Within DFT (PBEsol), the (01-19) titanium surface [P63/mmc, #194] (unreconstructed (0001) vicinal) (remark: not checked against measurements) is found to have a surface energy γ of 2.23 J m⁻². In the lab, Ti (phase not stated) shows a mean surface energy of 1.7 J/m² (high temperature, printed temperature unit doubtful).

Within RPBE ΔSCF on r2SCAN+rVV10 geometries, an N atom (in C3H10AlN; bonded to 3 C and Al) of reacted AlH3(NMe3) (split into C3H11AlN (on Co and Si) and H (on Co)) on CoSi2(111) without adsorbates, its outer trilayer consisting of one Co plane between two Si planes (at a coverage of 0.91/nm²) (remark: not checked against measurements; other products may be lower; the hole is probably overscreened in this small cell) is found to have a core-level N 1s binding-energy shift (relative to N bonded to 3 C and Al in gaseous AlH3(NMe3), after adding the adsorbate-free surface's work function) of -0.07 eV.

A F dopant on an O site adjacent to an interstitial H atom in α-aluminium oxide [R-3c, #167] (C1-symmetric defect with net charge 0) was studied in DFT (r2SCAN), where its H–Al separation averaged over 2 neighbours of the defect's hydrogen atom (80-site supercell, single-k-point sampling) equals 1.765 angstrom, its d_min(F–Al) at the defect (80-atom host supercell, 1 k-point) equals 1.766 angstrom and its net μ_spin equals 0 μ_B.

Within PBEsol on HSE06 geometries, a Zn dopant on a Si site in disilicon dinitride oxide [Cmc21, #36] (charge 0, spin 1, about C1 symmetry, nucleus: Zn with 1 O at 1.82 Å and 3 N at 1.92 to 1.99 Å, part of the defect, 1.95 Å from the atom with the most spin) (remark: the isotropic part lacks core polarization) is found to have a ⁶⁷Zn Fermi contact parameter a of -16.1 MHz and a ⁶⁷Zn dipolar hyperfine coupling T (A∥ = a_iso + 2T) of 2.89 MHz.

Within DFT (r2SCAN), an O atom (of a hydroxyl; neighbours Ga at 1.98 Å (which has 5 O), In at 2.21 Å (5 O), In at 2.54 Å (6 O); H at 0.975 Å; 0.98 Å from the defect) at interstitial H (charge +1; as a hydroxyl; nearest metals Ga at 2.5 Å, In at 2.7 Å, In at 2.8 Å, Ga at 3.1 Å and In at 3.1 Å) in amorphous InGaZnO4 (a-InGaZnO4) (remark: such values missed their lab check; a learned potential made the glass) is found to have a ¹⁷O NMR quadrupolar coupling parameter C_Q of -5.73 MHz and an asymmetry parameter η of the electric field gradient tensor of 0.18.

an isolated neutral Ar–Hf atom pair (screened-to-unscreened ratio of the internuclear potential, for the lowest state found) was studied in scalar-relativistic r2SCAN (remark: not checked against measurements; lacks spin-orbit coupling, which matters here), where its ratio of the interatomic potential to the unscreened nuclear Coulomb repulsion at 1.6 Å equals 0.00119, its ratio of the interatomic potential to the unscreened nuclear Coulomb repulsion at 1.8 Å equals 0.000629, its ratio of the interatomic potential to the unscreened nuclear Coulomb repulsion at 2 Å equals 0.000330, its ratio of the interatomic potential to the unscreened nuclear Coulomb repulsion at 2.2 Å equals 0.000178, its ratio of the interatomic potential to the unscreened nuclear Coulomb repulsion at 2.4 Å equals 0.000105 and its ratio of the interatomic potential to the unscreened nuclear Coulomb repulsion at 2.6 Å equals 6.42e-05.

A Zr dopant on a Ge site in ordered Ge0.25Si0.75 [P-4m2, #115] (chemically ordered alloy, elemental reservoirs (Δμi = 0 for all species)) was studied in r2SCAN with HSE06 band edges (remark: not checked against measurements), where its defect formation energy with EF halfway between the VBM and CBM equals 2.19 eV and its most stable charge state with the Fermi level at midgap equals 0.00 e.

Isopropanol adsorbed on amorphous HfO2 film surface with an areal OH density of 6.7/nm² (1.19 nm² surface unit cell) was studied in optB88-vdW//r2SCAN+rVV10 (remark: not checked against measurements; one patch of a glass that a learned potential made), where its adsorption energy of the intact molecule, negative when bound equals -1.25 eV.

Within G0W0@r2SCAN + r2SCAN relaxation energies, an As dopant on a Hf site in ordered Hf0.5Zr0.5O2 [P-1, #2] (ordered alloy) (remark: the host's gap may be too narrow; not converged with the cell's size; not checked against measurements) is found to have a (+/-) defect level above the top of the valence band of 2.37 eV.

Within PBEsol on HSE06 geometries, a vacancy of Ga in beta-Ga2O3 [C2/m] (charge -1, spin 1, on the Ga site with 4 O at a mean 1.84 Å, about C2h symmetry, nucleus: O with 4 Ga at 1.88 to 2.10 Å, 2.74 Å from the atom with the most spin, mean of 4 alike) is found to have a ¹⁷O isotropic hyperfine coupling constant of -1.07 MHz, an anisotropic part b of the ¹⁷O hyperfine interaction (A∥ = a_iso + 2b) of -3.63 MHz, a ¹⁷O nuclear quadrupole coupling e²Qq/h of -2.14 MHz and a Voronoi spin population of the atom of 0.042 electrons.

gaseous SiHEt2 (name: diethylhydridosilicon) was studied in binary-encounter-Bethe (BEB) theory on Hartree-Fock orbitals with an ωB97M-V threshold (remark: not checked against measurements), where its total electron ionization cross section at 50 eV equals 14.4 Å², its total electron ionization cross section at 70 eV equals 15.0 Å², its total electron ionization cross section at 100 eV equals 14.3 Å², its total electron ionization cross section at 200 eV equals 11.1 Å², its total electron ionization cross section at 500 eV equals 6.35 Å² and its total electron ionization cross section at 1000 eV equals 3.81 Å².

the Σ17 [001] symmetric tilt boundary with (530) boundary planes in CsCl-type IrAl was studied in DFT (r2SCAN) (remark: not checked against measurements), where its work of separation per unit area equals 3.16 J m⁻².